First-principles data

r2SCAN predicts that an O atom (bonded to 1 In and 2 Ga; 3.79 Å from the defect) at interstitial H (charge +1; as a hydroxyl; nearest metals Ga at 2.4 Å, Ga at 2.6 Å, Zn at 2.6 Å, Zn at 2.9 Å and Ga at 3.0 Å) in amorphous InGaZnO4 of low density (5.53 g/cm³) (remark: not checked against measurements; a learned potential made the glass; without the cell's charged background, about 0.2 eV higher per unit of positive charge; with the core hole its sign may differ) has an initial-state O 1s core-level binding energy shift relative to the O average in the defect-free film of 0.40 eV and an O 1s binding energy shift in the initial-state approximation, relative to the same atom without the defect of 0.14 eV.